{"formula": "gold silicide Au3Si", "sg": "Pmmm, #47", "xc": "DFT (r2SCAN)", "density of states within about 0.2 eV of the Fermi energy [states/eV per atom]": 0.287, "average vF [10⁵ m/s]": 10.14, "intraband plasma frequency ωp (isotropic average) [eV]": 7.172, "direction-averaged ρλ [10⁻¹⁶ Ω m²]": 10.45}
{"formula": "intermetallic Fe2CoPtNi2", "sg": "P4mm, #99", "case": "-2.4% equibiaxial strain in (110), other strain components zero", "xc": "DFT (r2SCAN)", "density of states within about 0.2 eV of the Fermi energy [states/eV per atom]": 0.788, "spin polarization ratio near the Fermi energy [%]": -63.25, "maximum atom-resolved spin moment [Bohr magnetons]": 2.988, "strain energy per atom [meV/atom]": 19.71, "average in-plane stress (tensile positive) [GPa]": -11.83}
{"formula": "lanthanum germanide La3Ge", "sg": "I4/mmm, #139", "case": "lattice fixed to that of La3Sn", "xc": "hybrid DFT (HSE06)", "density of states within about 0.2 eV of the Fermi energy [states/eV per atom]": 1.016, "average vF [10⁵ m/s]": 4.319}
{"formula": "Hg2GeSiAs4", "sg": "I-42m", "case": "on the lattice of Cd2GeSiAs4", "xc": "r2SCAN+SOC", "density of states within about 0.2 eV of the Fermi energy [states/eV per atom]": 0.141}